When V4CN3 [Pmm2] (lattice fixed to that of Ta4CN3) is calculated with DFT-HSE06, the density of states within about 0.2 eV of the Fermi level is 0.554 states/eV per atom. We ran rVV10 on Zr4CSb2P [P-3m1] and found that its density of states within about 0.2 eV of the Fermi level is 0.583 states/eV per atom. We ran SG4 on SrPbHf2O6 [Imm2] and found that its electron effective mass is 0.46 electron masses. When LiSnAs [R-3m] ((10-10)-plane biaxial strain: -1%) is calculated with DFT-PBEsol (remark: without LO-TO splitting), the highest zone-center phonon is 341 cm⁻¹. We ran DFT-PBEsol on TaCo2Ni [P4/mmm] and found that its longitudinal speed of sound in a polycrystal is 5.930 km/s, its transverse speed of sound in a polycrystal is 3.312 km/s and its elastic Debye temperature is 483.9 K. We ran DFT-r2SCAN on Ag2Pd3Zn [P4/mmm] and found that its volume is 15.3 Å³ per atom. When cubic calcium zirconate [Pm-3m] is calculated with DFT (LDA), the calculated smallest direct gap is 3.503 eV. When CsKAuP [P21/m] is calculated with DFT-PBEsol (remark: doubtful), the static dielectric constant is 13.9.